DFT-LDA run on (0001)-oriented Pu2TaRh9 surface (P-3m1, No. 164), 20.4 Å film finished: density of electronic states g(E) within roughly 0.2 eV on either side of the Fermi level = 2.894 states/eV per atom
r²SCAN+D3(BJ)-ATM run on (110)-oriented SrCuGe surface (I4_1md, No. 109), 12.1 Å film finished: density of electronic states g(E) within roughly 0.2 eV on either side of the Fermi level = 0.584 states/eV per atom
GGA-PBEsol run on Mg2Ru2Sn, (100) thin film, about 10 Å thick (on the ordered crystal's own axes), with Ag for the outermost Mg finished: density of electronic states g(E) within roughly 0.2 eV on either side of the Fermi level = 0.901 states/eV per atom, spin polarization near the Fermi level = -10.67 %, maximum atom-resolved spin moment = 0.428 μ_B
HSE06 hybrid DFT run on FeCoZn, (110) film, about 10 Å thick, with Ir for the outermost Co finished: density of electronic states g(E) within roughly 0.2 eV on either side of the Fermi level = 0.187 states/eV per atom, spin polarization near the Fermi level = 24.61 %, maximum atom-resolved spin moment = 3.357 μ_B
vdW-DF-cx run on NiSnBi, (11-20) film, about 8 Å thick (on the ordered crystal's own axes), with Pb for the outermost Sn (remark: doubtful) finished: density of electronic states g(E) within roughly 0.2 eV on either side of the Fermi level = 0.536 states/eV per atom
GGA-PBEsol run on MgRu2Al3, (110) thin film, about 9 Å thick (on the ordered crystal's own axes), with Ga for the outermost Al finished: density of electronic states g(E) within roughly 0.2 eV on either side of the Fermi level = 0.508 states/eV per atom
r2SCAN meta-GGA run on TiNb2Zn6 (P6/mmm), (10-10) surface, 12.6 Å film finished: density of electronic states g(E) within roughly 0.2 eV on either side of the Fermi level = 0.691 states/eV per atom
r2SCAN meta-GGA run on CrB-type YGe (Cmcm), (100) surface, 8.5 Å film finished: density of electronic states g(E) within roughly 0.2 eV on either side of the Fermi level = 0.777 states/eV per atom